Simulation summary

amorphous InGaZnO4 of low density (5.24 g/cm³), 24 Ga atoms, defect-free, quenched sample 4
functional: r2SCAN
remark: not checked against measurements; a learned potential made the glass
SD over atoms of the Ga 1s chemical shift (initial state): 0.22 eV
minimum initial-state ΔBE(Ga 1s) referenced to the average BE: -0.34 eV
ΔBE_max(Ga 1s) (initial-state approximation, referenced to the site average): 0.44 eV

amorphous In-Ga-Zn oxide (In:Ga:Zn = 5:1:6), 6 Ga atoms, defect-free, quenched sample 3
functional: r2SCAN
remark: not checked against measurements; a learned potential made the glass
SD over atoms of the Ga 1s chemical shift (initial state): 0.22 eV
minimum initial-state ΔBE(Ga 1s) referenced to the average BE: -0.26 eV
ΔBE_max(Ga 1s) (initial-state approximation, referenced to the site average): 0.42 eV